Simulation summary

Compound  Space group  System  Functional  Calculated lowest direct bandgap [eV]
ordered InSe0.5S0.5  P-6m2, hexagonal  -  GW (G₀W₀@PBE)  1.144
SnGeSiN4  Pm, monoclinic  +0.5% uniaxial strain along [100]  HSE06@PBE  2.999